First-principles data

amorphous Ta2O5, reaction Ta-O + H2S → Ta-SH + H-O of one molecule with one Ta-O bond, mean over 2 typical bonds
functional: r2SCAN+rVV10
remark: barely checked against measurements; a learned potential made the glass; probably about 0.2 eV too low, to judge by coupled cluster on molecules; the search is unsure in glasses with a metal; many such bonds gave no path; the molecule may have easier ways to react; at some sites the attacked bond doesn't fully break
transition-state energy (relative to the free gas and the empty glass): 2.35 eV

4H-SiC(000-1) fully terminated with H, one per surface C atom, etch step (*Si)3CH + O(g) → (*Si)3C• + OH(g) (O• taking H), cell area 0.98 nm²
functional: HSE06-D3(BJ)//r2SCAN+rVV10
remark: this method missed its lab check on barriers; on the hexagonally stacked one of this polytype's two terraces; semilocal DFT tends to lower or remove radicals' barriers
transition-state energy (relative to the separated reactants): -0.10 eV

amorphous phase of La2Si2O7, reaction Si-O + NH3 → Si-NH2 + H-O of one molecule with one Si-O bond, lowest among the bonds of this kind examined
functional: r2SCAN on r2SCAN+rVV10 geometries
remark: barely checked against measurements; a learned potential made the glass; probably about 0.2 eV too low, to judge by coupled cluster on molecules; the search is unsure in glasses with a metal; includes a lasting rearrangement of the glass
transition-state energy (relative to the free gas and the empty glass): 0.74 eV

amorphous GeSe, reaction Ge-Ge + H2 → Ge-H + H-Ge of one molecule with one Ge-Ge bond, at one 2.5 Å bond picked for a low product, with the attacked Ge bonded to 3 Se and 1 Ge, and the leaving Ge to 4 Ge at angles of 82°, 107° and 112° to the bond
functional: rev-vdW-DF2 on r2SCAN+rVV10 geometries
remark: barely checked against measurements; a learned potential made the glass; probably about 0.2 eV too low, to judge by coupled cluster on molecules
transition-state energy (relative to the free gas and the empty glass): 1.81 eV
activation barrier (from the molecule's lowest state beside the bond): 1.41 eV

Si(110) whose top-layer Si atoms each carry one H, etch step (*Si)(*SiH)2SiBr + Br(g) → (*SiH)2SiBr2 + *Si• (Br• breaking the Si-Si back bond), cell area 1.25 nm²
functional: HSE06-D3(BJ)//r2SCAN+rVV10 with a ωB97M-V cluster correction
remark: r2SCAN+rVV10 missed its lab check on barriers; a barrierless path may exist; a lower path may exist; semilocal DFT tends to lower or remove radicals' barriers; the etchant has already bound at the start; the saddle may be that of another motion; without the halogen atom's spin-orbit coupling
transition-state energy (relative to the separated reactants): 0.01 eV

porous organosilicate glass (SiCOH) with two methyl groups to three Si (modelled as Si27C18O45H54), reaction Si-O + CH3OH → Si-OCH3 + H-O of one molecule with one Si-O bond, at one 1.61 Å bond picked for a low transition state, with the attacked Si bonded to 4 O, and the leaving O to 2 Si at an angle of 148° to the bond
functional: rev-vdW-DF2 on r2SCAN+rVV10 geometries
remark: barely checked against measurements; the glass is a bond-switching model; probably about 0.2 eV too low, to judge by coupled cluster on molecules
transition-state energy (relative to the free gas and the empty glass): 0.69 eV
activation barrier (from the molecule's lowest state beside the bond): 0.94 eV

amorphous Nb2O5, reaction Nb-O + NH3 → Nb-NH2 + H-O of one molecule with one Nb-O bond, at one 2.01 Å bond picked as typical, with the attacked Nb bonded to 5 O, and the leaving O to 3 Nb at angles of 105° and 124° to the bond
functional: PBE0-D3(BJ) on r2SCAN+rVV10 geometries
remark: barely checked against measurements; a learned potential made the glass; other bonds change too; probably about 0.2 eV too low, to judge by coupled cluster on molecules; the search is unsure in glasses with a metal
transition-state energy (relative to the free gas and the empty glass): 1.65 eV

amorphous phase of SnO2, reaction Sn-O + H2O → Sn-OH + H-O of one molecule with one Sn-O bond, attack at the Sn of one SnO6 unit, 2.05 Å bond taken as typical, leaving O shared by 3 Sn at 102° and 130° to this bond
functional: r2SCAN on r2SCAN+rVV10 geometries
remark: barely checked against measurements; a learned potential made the glass; other bonds change too; probably about 0.2 eV too low, to judge by coupled cluster on molecules; the search is unsure in glasses with a metal; the attacked bond doesn't fully break; includes a lasting rearrangement of the glass
transition-state energy (relative to the free gas and the empty glass): 1.67 eV

amorphous GeS2, reaction Ge-S + HCl → Ge-Cl + H-S of one molecule with one Ge-S bond, at one 2.35 Å bond picked for a low transition state, with the attacked Ge bonded to 2 S, and the leaving S to 2 Ge at an angle of 83° to the bond
functional: rev-vdW-DF2 on r2SCAN+rVV10 geometries
remark: barely checked against measurements; a learned potential made the glass; probably about 0.2 eV too low, to judge by coupled cluster on molecules; the attacked bond doesn't fully break
transition-state energy (relative to the free gas and the empty glass): -0.10 eV

SiOCN glass (H atomic fraction 11%, model stoichiometry Si40O40N18C10H14), reaction Si-C + H2S → Si-SH + H-C of one molecule with one Si-C bond, for one 1.86 Å bond taken as typical, with C (coordinated to 2 H and 2 Si, at 109°, 110° and 112° to the bond) displaced from the attacked Si (coordinated to 2 O, 1 N and 1 C)
functional: r2SCAN on r2SCAN+rVV10 geometries
remark: barely checked against measurements; the glass is a bond-switching model; probably about 0.2 eV too low, to judge by coupled cluster on molecules
transition-state energy (relative to the free gas and the empty glass): 2.91 eV
activation barrier (from the molecule's lowest state beside the bond): 3.22 eV

densified amorphous SiO2 network, reaction Si-O + NH3 → Si-NH2 + H-O of one molecule with one Si-O bond, breaking one 1.64 Å bond, chosen for its low saddle-point energy, between an attacked Si with 4 O ligands and a leaving O linking 2 Si at an angle of 122°
functional: r2SCAN+rVV10
remark: barely checked against measurements; the glass is a bond-switching model; probably about 0.2 eV too low, to judge by coupled cluster on molecules
transition-state energy (relative to the free gas and the empty glass): 0.52 eV
activation barrier (from the molecule's lowest state beside the bond): 0.92 eV

amorphous phase of As2Se3, reaction As-Se + NH3 → As-NH2 + H-Se of one molecule with one As-Se bond, attack at the As of one AsSe3 unit, 2.41 Å bond taken as typical, leaving Se shared by 2 As with a bridging angle of 94°
functional: r2SCAN+rVV10
remark: barely checked against measurements; a learned potential made the glass; probably about 0.2 eV too low, to judge by coupled cluster on molecules; a higher saddle may lie on the way
transition-state energy (relative to the free gas and the empty glass): 1.42 eV

SiOₓ glass (x = 1.75, simulated as Si40O70), reaction Si-Si + H2 → Si-H + H-Si of one molecule with one Si-Si bond, site picked for a low transition state and a low product: 2.37 Å bond, attacked Si coordinated by 3 O and 1 Si, leaving Si coordinated by 3 O and 1 Si at 107°, 110°, 112° to the bond
functional: rev-vdW-DF2 on r2SCAN+rVV10 geometries
remark: barely checked against measurements; the glass is a bond-switching model; other bonds change too; probably about 0.2 eV too low, to judge by coupled cluster on molecules
transition-state energy (relative to the free gas and the empty glass): 2.35 eV
activation barrier (from the molecule's lowest state beside the bond): 2.46 eV

amorphous phase of GeO2, reaction Ge-O + HCl → Ge-Cl + H-O of one molecule with one Ge-O bond, site-averaged over 3 representative bonds
functional: rev-vdW-DF2 on r2SCAN+rVV10 geometries
remark: barely checked against measurements; a learned potential made the glass; probably about 0.2 eV too low, to judge by coupled cluster on molecules; at some sites the attacked bond doesn't fully break; a higher saddle may lie on the way; at some sites a higher saddle may lie on the way
transition-state energy (relative to the free gas and the empty glass): 0.67 eV
activation barrier (from the molecule's lowest state beside the bond): 0.90 eV

amorphous phase of Y2Si2O7, reaction Si-O + NH3 → Si-NH2 + H-O of one molecule with one Si-O bond, at a representative 1.64 Å Si–O bond, with the attacked Si coordinated by 4 O, and the leaving O by 2 Si and 1 Y at 101° and 121° to that bond
functional: PBE0-D3(BJ) on r2SCAN+rVV10 geometries
remark: barely checked against measurements; a learned potential made the glass; other bonds change too; probably about 0.2 eV too low, to judge by coupled cluster on molecules; the search is unsure in glasses with a metal; the highest of 2 saddles; includes a lasting rearrangement of the glass
transition-state energy (relative to the free gas and the empty glass): 2.19 eV